Computed values

freestanding ZrO2 membrane with (101) faces and 8 cation layers, derived from the polar oIII polymorph (Pca2_1), biaxially strained by +1.5%, bare surfaces, polar axis [001]
functional: r²SCAN+rVV10
remark: not checked against measurements; includes the effect of the field from its faces' net charge; it may have no barrier to the lower form; only metastable
excess stress per face along the cell's 5.14 Å edge (positive if tensile): -3.61 N/m
excess stress per face perpendicular to the cell's 5.14 Å edge (positive if tensile): 1.52 N/m
magnitude of the shear excess stress per face along the cell's 5.14 Å edge: 0.52 N/m